When Sc3RuPt2 intermetallic [#123] is calculated with PET-OMAD-S (machine-learned potential) (remark: without LO-TO splitting), the ω_max(Γ) is 317 1/cm.

We ran DFT-PBEsol on Hf2CrSi2 (hafnium chromium silicide) [#127] (remark: without LO-TO splitting) and found that its ω_max(Γ) is 470 1/cm.

We ran DFT-PBEsol on AgCu3 [P4/nmm] (remark: without LO-TO splitting) and found that its ω_max(Γ) is 250 1/cm.

When Cu8Al intermetallic [#139] is calculated with EAM (force field) (remark: without LO-TO splitting), the ω_max(Γ) is 284 1/cm.

We ran DFT-PBEsol on CdHg2Te3 (cadmium mercury telluride) [#22] (remark: without LO-TO splitting) and found that its ω_max(Γ) is 122 1/cm.

We ran DFT-PBEsol on MgZn4S4Se [#44] (remark: without LO-TO splitting) and found that its ω_max(Γ) is 395 1/cm.

We ran vdW-DF2 on Ag3Br2Cl2 [P-1] (remark: without LO-TO splitting) and found that its ω_max(Γ) is 167 1/cm.

When BaSrIrGa [R3m] is calculated with PET-OMAD-S (machine-learned potential) (remark: without LO-TO splitting), the ω_max(Γ) is 209 1/cm.

We ran MEAM (force field) on CoNi4 [C2/m] (remark: without LO-TO splitting) and found that its ω_max(Γ) is 312 1/cm.

We ran DFT-PBEsol on Ir2Ni5Ga [Fmmm] (remark: without LO-TO splitting) and found that its ω_max(Γ) is 264 1/cm.

When RuAl8 intermetallic [#139] is calculated with DFT-PBEsol (remark: without LO-TO splitting), the ω_max(Γ) is 352 1/cm.

We ran MACE-MPA-0 (machine-learned potential) on lanthanum platinum bismuthide (LaPtBi) [#186] (remark: without LO-TO splitting) and found that its ω_max(Γ) is 128 1/cm.

When CdHg4Se2Te3 [#160] is calculated with Stillinger-Weber (force field) (remark: without LO-TO splitting), the ω_max(Γ) is 206 1/cm.

When MgTi2Pt2 intermetallic [#127] is calculated with MACE-MPA-0 (machine-learned potential) (remark: without LO-TO splitting), the ω_max(Γ) is 283 1/cm.

We ran SevenNet-0 (machine-learned potential) on Ag2HgGeS2Te2 [#42] (remark: doubtful: it relaxed to a cell whose proportions differ from the given one's by over 8%; without LO-TO splitting) and found that its ω_max(Γ) is 309 1/cm.

When Cd3ZnS3Te [R3m] is calculated with PET-MAD-S 1.6 (machine-learned potential) (remark: without LO-TO splitting), the ω_max(Γ) is 275 1/cm.